Calculated properties

When LaGaTeS [Pm] is calculated with r²SCAN, the elastic Debye temperature is 244.9 K.

When AlGa$_{3}$PSb$_{3}$ [No. 156] is calculated with GGA-PBEsol, the elastic Debye temperature is 286.7 K.

When SrMgO2 [P3121] is calculated with HSEsol, the elastic Debye temperature is 441.2 K.

We ran GGA-PBEsol on Ag$_{2}$MgGeSe$_{4}$ [No. 82] and found that its elastic Debye temperature is 192.0 K.

We ran GGA-PBEsol on the thallium mercury selenide Tl$_{2}$HgSe$_{2}$ [No. 55] and found that its elastic Debye temperature is 95.85 K.

We ran HSE on Rb2KCu3AsP [R3m] and found that its elastic Debye temperature is 156.8 K.

When Rh2Ga5 [C2/c] is calculated with GGA-PBEsol, the elastic Debye temperature is 347.5 K.

We ran GGA-PBEsol on the cobalt nickel boride CoNiB [No. 43] and found that its elastic Debye temperature is 532.2 K.

When LaYInGa intermetallic [No. 99] is calculated with GGA-PBEsol, the elastic Debye temperature is 233.6 K.

We ran GGA-PBEsol on Zr$_{3}$GeO$_{8}$ [No. 215] and found that its elastic Debye temperature is 599.9 K.

We ran GGA-PBEsol on Zr2FeSi2 [C2/m] and found that its elastic Debye temperature is 543.2 K.

When Pt$_{7}$Ag$_{5}$ intermetallic [No. 10] is calculated with GGA-PBEsol, the elastic Debye temperature is 249.0 K.

We ran SOGGA11 on Sc$_{2}$AsPO$_{6}$ [No. 160] and found that its elastic Debye temperature is 313.2 K.

When La$_{2}$Zn$_{7}$Ag intermetallic [No. 38] is calculated with PET-OMat-S (machine-learned potential), the elastic Debye temperature is 175.8 K.

We ran PET-OMat-S (machine-learned potential) on CoSbO$_{4}$ [No. 15] and found that its elastic Debye temperature is 299.5 K.

When the indium gallium phosphide In$_{3}$Ga$_{2}$P$_{5}$ [No. 5] is calculated with PET-OMat-S+D3(BJ) (machine-learned potential), the elastic Debye temperature is 331.7 K.

When Nb$_{2}$FeNiSn$_{2}$ intermetallic [No. 122] is calculated with GGA-PBEsol, the elastic Debye temperature is 391.8 K.

When AlNb$_{2}$W$_{5}$ intermetallic [No. 6] is calculated with r²SCAN, the elastic Debye temperature is 346.1 K.

When La$_{2}$OSe$_{2}$ [No. 63] is calculated with SevenNet-l3i5+D3(BJ) (machine-learned potential), the elastic Debye temperature is 251.8 K.

We ran MACE-MPA-0 (machine-learned potential) on Mn3FeB3C [Pm] and found that its elastic Debye temperature is 776.8 K.

We ran WC on Cd$_{4}$SeSPo$_{2}$ [No. 82] and found that its elastic Debye temperature is 143.7 K.

We ran GGA-PBEsol on SrCuBiSe3 [P21/m] and found that its elastic Debye temperature is 214.4 K.

We ran SevenNet-0 (machine-learned potential) on the titanium tungsten oxide Ti$_{7}$WO$_{16}$ [No. 1] and found that its elastic Debye temperature is 575.2 K.

When Sc$_{2}$Te$_{3}$ (scandium(III) telluride) [No. 12] is calculated with GGA-PBEsol, the elastic Debye temperature is 235.9 K.

When FeNi$_{4}$Al$_{3}$ intermetallic [No. 65] is calculated with GGA-PBEsol (remark: not the ground state), the elastic Debye temperature is 448.0 K.

When Hf$_{3}$ZrCo$_{2}$ intermetallic [No. 26] is calculated with r²SCAN, the elastic Debye temperature is 252.1 K.

We ran GGA-PBEsol on the sodium cobalt nickel oxide NaCoNi$_{2}$O$_{6}$ [No. 12] and found that its elastic Debye temperature is 447.1 K.

When HfNb5C4 [C2/m] is calculated with GGA-PBEsol, the elastic Debye temperature is 521.0 K.

We ran HSE on the potassium rubidium manganese fluoride KRbMnF$_{5}$ [No. 47] and found that its elastic Debye temperature is 219.6 K.

We ran GGA-PBEsol on CdZn4SeTe4 [R3m] and found that its elastic Debye temperature is 212.6 K.

We ran GGA-PBEsol on the calcium scandium hafnium nitride CaScHf$_{2}$N$_{4}$ [No. 74] and found that its elastic Debye temperature is 625.9 K.

We ran GGA-PBEsol on the silver gold indium oxide Ag$_{3}$AuIn$_{4}$O$_{8}$ [No. 166] and found that its elastic Debye temperature is 283.0 K.